Within DFT (r2SCAN), a Ga atom (bonded to 4 O; 2.76 Å from the defect) at an O vacancy (charge +2; the missing O was bonded to 2 Ga and 1 Zn; nearest metals Zn at 1.7 Å, Ga at 2.6 Å, Ga at 2.8 Å, Ga at 3.6 Å and Ga at 3.7 Å) in amorphous InGaZnO4 of low density (5.24 g/cm³) (remark: such values missed their lab check; a learned potential made the glass; includes a lasting rearrangement of the glass) is found to have a quadrupole coupling C_Q of ⁷¹Ga of 16.4 MHz and a field-gradient asymmetry η of 0.42.
an V atom occupying an Ti site in amorphous Ti$_{42}$C$_{17}$N$_{41}$ (mean across local environments, one per site) was studied in PBEsol on r2SCAN geometries (remark: not checked against measurements; a learned potential made the glass), where its substitution energy (against bulk V and bulk Ti) equals 1.07 eV.
The reaction O-H* + Hf(MeCp)2Me2 → O-Hf(MeCp)2Me* + CH4 (Hf(MeCp)2Me2 = dimethylbis(methylcyclopentadienyl)hafnium) on amorphous Al$_{2}$O$_{3}$ surface bearing 7.2 OH groups per nm² (10 Pa gas pressure, 2.22 nm² cell) was studied in transition-state theory on rev-vdW-DF2//r2SCAN+rVV10 (remark: this method missed its lab check on sticking probabilities; includes a surface proton's move; one patch of a glass that a learned potential made; the slab has a lower form), where its log10 of the net rate per site in s⁻¹, ignoring competing reactions (150 °C) equals 3.9, its log10 of the net rate per site in s⁻¹, ignoring competing reactions (250 °C) equals 2.8, its log10 of the net rate per site in s⁻¹, ignoring competing reactions (350 °C) equals 1.8 and its log10 of the net rate per site in s⁻¹, ignoring competing reactions (450 °C) equals 1.2.
Within rev-vdW-DF2 on r2SCAN+rVV10 geometries, one CO2 molecule in a-SiC:H with 42 at.% H (modeled as Si$_{40}$C$_{44}$H$_{60}$) (most stable site in a single supercell, center 2.15 Å from the nearest unperturbed host atom, shortest guest–host distance d(O–H) = 2.11 Å) (remark: not checked against measurements; the glass is a bond-switching model; for the intact gas, which may also react with the glass) is found to have a solution energy (from the free gas, negative if bound) of 0.27 eV.
Within harmonic transition-state theory on rev-vdW-DF2, the reaction Ru(C6H6)(chd)* → Ru(chd)* + C6H6* on Ru(0001) precovered with 10.1 H per nm² (1.59 nm² cell, chd: 1,3-cyclohexadiene) (remark: this method missed its lab check on clean surfaces' barriers; the search may have missed a lower arrangement of the layer; the path may rise further; any barrier to entering the layer is left out; only an estimate, as no saddle converged; may be too fast, as any rise to the separated fragments isn't counted) is found to have a log10 of the reaction probability per collision from the gas (300 °C, if the layer doesn't block it) of -0.1.
Al–Cl bond cleavage (Al(CH$_{3}$CH(CH$_{2}$)CH$_{3}$)2Cl* → Al(CH$_{3}$CH(CH$_{2}$)CH$_{3}$)2* + Cl*) on the Al/Ni termination of NiAl(110) was studied in rev-vdW-DF2 (remark: this method puts whole depositions too far uphill), where its reaction energy (each species adsorbed separately) equals 0.18 eV.
Within DFT (r2SCAN), an O atom (bonded to 1 In and 2 Ga; 3.89 Å from the defect) at interstitial H (charge +1; as a hydroxyl; nearest metals Ga at 2.4 Å, In at 2.5 Å, Ga at 2.7 Å, Ga at 2.8 Å and In at 3.2 Å) in amorphous In-Ga-Zn oxide (In:Ga:Zn = 2:2:1) (remark: not checked against measurements; a learned potential made the glass; without the cell's charged background, about 0.2 eV higher per unit of positive charge; with the core hole its sign may differ) is found to have an initial-state O 1s binding-energy shift (relative to its element's mean in the defect-free film) of 0.08 eV and an initial-state O 1s binding-energy shift (relative to the same atom without the defect) of -0.08 eV.
The reaction AlMe3 → AlMe2* + Me* (dissociative adsorption) on bare Si(100), with buckled dimers (p(2×2)) (A$_{cell}$ = 1.18 nm²) was studied in RPBE//r2SCAN+rVV10 (remark: not checked against measurements), where its reaction energy (from the separated reactants to the product) equals -1.69 eV and its reaction energy (from the separated reactants to the product, at the best site found) equals -1.83 eV.
Within PBEsol on r2SCAN+rVV10 geometries, a (111) superlattice of perovskite SrTiO3 and SrHfO3 (1 and 1 cation planes in turn, stress-free, space group P21/c, pseudocubic axes a ≤ b ≤ c) (remark: this method missed its lab check) is found to have an optical permittivity along a of 5.22, an optical permittivity along b of 5.25 and an optical permittivity along c of 5.25.
Within DFT (LDA), Be-doped polar orthorhombic HfO$_{2}$ (Pca2₁) with Be on 9.38% of cation sites and charge-compensating vacancies on 4.69% of O sites (zero external stress, random alloy modelled by one Hf$_{29}$Be$_{3}$O$_{61}$ SQS) (remark: not checked against measurements; the polar phase is strongly distorted; a more distorted form of the stress-free polar phase is lower) is found to have a lattice constant a of 5.145 Å, a lattice constant b of 4.994 Å and a lattice constant c of 4.976 Å.
Within HSE06 on r2SCAN geometries, a Ga atom (neighbours O at 1.85, 1.88, 1.90 and 2.01 Å; H at 1.84 Å; nearest metal In at 3.05 Å; 1.84 Å from the defect) at interstitial H (charge 0; as H on metal; nearest metals Ga at 1.8 Å, In at 2.0 Å, Zn at 2.4 Å, In at 2.5 Å and Ga at 2.8 Å) in amorphous In-Ga-Zn oxide (In:Ga:Zn = 3:2:1) (remark: a learned potential made the glass; the structure isn't a minimum in HSE06; this method's Ga and In couplings were 30 to 70% too small in two measured radicals; the isotropic part lacks core polarization; this form is never the stable one in HSE06) is found to have an isotropic ⁶⁹Ga hyperfine coupling of -118 MHz, a principal ⁶⁹Ga hyperfine value (smallest in size) of -110 MHz, a principal ⁶⁹Ga hyperfine value (middle in size) of -120 MHz and a principal ⁶⁹Ga hyperfine value (largest in size) of -123 MHz.
Bis(ethylcyclopentadienyl)ruthenium adsorbed on a full inhibitor layer of HCOOH (bound by HCOOH + OH* → CHO2* + H2O; 4.1 per nm²), less one molecule per cell, on amorphous SiO$_{2}$ surface bearing 4.1 OH groups per nm² (in-plane cell area 1.45 nm²) was studied in r2SCAN+rVV10 (remark: not checked against measurements; one patch of a glass that a learned potential made; the slab has a lower form), where its molecular adsorption energy (negative if bound) equals -0.88 eV.